1. Co<sub>2</sub>Pt<sub>2</sub>Al (space group C2/m, No. 12): MACE-MPA-0 (machine-learned potential) B<sub>0</sub> 206 GPa